- InSiSe3 [R-3]: r²SCAN+rVV10 shear modulus 19 GPa, modulus of elasticity 47 GPa
- ZrGe2 (zirconium digermanide) [Cmcm]: r²SCAN, from the optical spectrum conduction-electron plasma energy 3.52 eV
- Tl3VS4 [I-43m]: r2SCAN density 6.02 g/cc, decomposition energy (negative if stable) -90 meV atom⁻¹, cohesive energy (E_coh) 3.58 eV/atom; vs observed: density = 6.24 g/cm³ (cubic)
- Li2Pd3Au7 (1 1 0) surface [Fmmm]: r²SCAN+rVV10 surface energy 1.29 J m⁻²
- Ba2CuTeO6 [I4/mmm]: r²SCAN+U shear modulus 65 GPa, modulus of elasticity 166 GPa
- MAX-phase niobium gallium carbide: r2SCAN total magnetic moment per atom 0.00 Bohr magnetons per atom
- LaZnTl [P63/mmc]: r2SCAN average volume per atom 26.2 Å^3/atom
- melilite-type Ho2Be2SiO7: r2SCAN formation enthalpy -3.48 eV/atom
- Y3As2Te [C2/m]: linear response in r²SCAN λ 0.23
- Fe9Ti7O24 [P1]: r²SCAN+U+rVV10 formation enthalpy -2.48 eV/atom
- Y2Ir2Sn [C2/c]: r²SCAN+rVV10 formation enthalpy -0.90 eV/atom
- spinel Cu2GeO4 [I41/amd]: r²SCAN+U (remark: without scattering by spins) lattice thermal conductivity along the a axis at room temperature from the Boltzmann transport equation with r2SCAN+U 25.51 W m⁻¹ K⁻¹, κ_lat,b (300 K, BTE, r²SCAN+U) 25.51 W m⁻¹ K⁻¹, r²SCAN+U Boltzmann transport lattice thermal conductivity κ_lat along [001] at room temperature 6.47 W m⁻¹ K⁻¹, maximum directional κ_L at room temperature from the r2SCAN+U phonon Boltzmann transport equation 25.51 W m⁻¹ K⁻¹, directionally averaged isotopically pure lattice thermal conductivity κ_lat at room temperature from the Boltzmann transport equation with r²SCAN+U 19.51 W m⁻¹ K⁻¹